Computed values

## O vacancy near the interface of SiO2 on Si3N4 (model 2), distance to interface 1 = 2.2 Å, in a-SiO$_2$, Si coordination number 2
HSE06 hybrid DFT results
remark: one site in one model; this method missed its lab check
vertical level above valence band of amorphous Si3N4 (charge -1 to 0): 2.66 eV
relaxation energy after the vertical transition (charge -1 to 0): 1.47 eV
mass-weighted displacement ΔQ between the charge states (0/-1): 4.7 amu^½ Å